SrBiO2Cl [C2/m]
functional: r2SCAN+rVV10
E_form: -2.28 eV per atom

2H-NbS₂ [P6₃/mmc]
functional: r²SCAN
mass density: 4.24 g/cc
decomposition energy (negative if stable): -6 meV/atom
atomization energy per atom: 5.33 eV per atom
lab value: density 4.41 g/cm³ (hexagonal); NbS2 (phase not stated): cohesive energy 5.68 eV per atom